- Zr4Mo4SiGe3 (Pm): r²SCAN+SOC (remark: doubtful: it includes the strain energy of another functional's geometry) energy relative to the composition-weighted average of ZrMoSi and ZrMoGe in their Pnma forms -0.901 meV/atom